First-principles data

a-GaZnO (Ga:Zn = 2:1), O atom (bonded to 1 Ga and 2 Zn; to 2 Ga and 2 Zn without the defect; 3.27 Å from the defect) at an O vacancy (charge 0; the missing O was bonded to 3 Ga; nearest metals Ga at 1.3 Å, Ga at 1.8 Å, Ga at 2.9 Å, Zn at 3.4 Å and Ga at 3.5 Å); LAK on r2SCAN geometries (remark: such values missed their lab check; a learned potential made the glass; includes a lasting rearrangement of the glass); quadrupole coupling C_Q of ¹⁷O 4.58 MHz
amorphous In-Ga-Zn-O (In:Ga:Zn = 1:2:1), O atom (of a hydroxyl; neighbours In at 2.17 Å (which has 5 O), In at 2.26 Å (6 O), Zn at 2.26 Å (5 O); H at 0.971 Å; 0.97 Å from the defect) at interstitial H (charge +1; as a hydroxyl; nearest metals In at 2.6 Å, Zn at 2.7 Å, In at 2.8 Å, Zn at 2.9 Å and In at 3.0 Å); r²SCAN (remark: such values missed their lab check; a learned potential made the glass); quadrupole coupling C_Q of ¹⁷O -6.76 MHz; field-gradient asymmetry η 0.78